First-principles data

monoclinic ZrO$_2$ (P2$_1$/c, monoclinic), $\mathrm{O_{i}}$–$\mathrm{Nb_{Zr}}$ pair, charge -2, spin 1/2, about C1 symmetry, nucleus: Nb with 8 O at 2.04 to 2.39 Å, part of the defect and with the most spin; PBEsol on HSE06 geometries (remark: transition-metal guests' couplings missed their lab check; much of the isotropic part may be the PAW potential's error; the PAW potential put a test molecule's isotropic part far off; the orbital term is left out, and may be large); ⁹³Nb Fermi contact hyperfine coupling a$_{iso}$ -136 MHz
(2×1) phase of H-capped Si(001), neutral Ga atom on Si's site, 2.36 nm² cell; r2SCAN+rVV10 (remark: this method missed its lab check; a state is metallic, and so sensitive to the k-mesh); segregation energy from the ninth atomic layer to the top atomic layer (negative if favourable) 0.18 eV; surface segregation energy from the 9th to the 2nd atomic layer, negative if favored 0.09 eV; segregation energy from the ninth atomic layer to the third atomic layer (between the dimer rows), negative if favorable -0.12 eV; surface segregation energy from the 9th to the 3rd atomic layer (below a dimer row), negative if favored 0.21 eV; energy to move the atom from the ninth to the fourth atomic layer in the trough between dimer rows, negative if favourable -0.06 eV; segregation energy, ninth to fourth atomic layer beneath a dimer row, negative values favorable 0.15 eV